PBE predicts that HO–Si(O)(O)–NH–Si–H dimers has an E_strain + E_steric of 0.17 eV per dimer.